Calculated properties

Calculations on a Si dangling bond (backed by three O) near the interface of SiO2 on Si0.75Ge0.25(110) strained to Si (4.3 Å into the amorphous SiO2 from interface 2, total charge 0, reaction: Si• + HCl → Si-Cl + H) with HSE06 (remark: one path at one site in one model; an end point may not be fully relaxed; a higher saddle may be missing; not checked against measurements) yield a transition-state energy relative to the isolated neutral dangling bond and gas-phase HCl of 1.55 eV.
Calculations on an As dangling bond (backed by two Ga and one In) near the interface of Al2O3 on In0.5Ga0.5As(110) (1.0 Å into the In0.5Ga0.5As from interface 1, the upper (110) face of In0.5Ga0.5As against Al2O3, total charge 0, reaction: among the atoms of As• + HCl, a step that breaks As-Ga, Al-O, Al-O, Al-O, Al-Cl and O-H and forms As-Cl, Ga-O, Al-O, Al-H, O-Al, Al-O and Al-H) with RPBE (remark: one path at one site in one model; a more direct path may be much lower; may include a change elsewhere in the stack; not checked against measurements) yield a transition-state energy relative to the isolated neutral dangling bond and gas-phase HCl of 3.28 eV.